With DFT-r2SCAN, we obtain for CuPO4 (I-4, tetragonal) a formation energy per atom of -1.53 eV atom⁻¹.

With r2SCAN+rVV10, we obtain for Nb2Sb2S7 (Imm2, orthorhombic) a formation energy per atom of -0.72 eV atom⁻¹.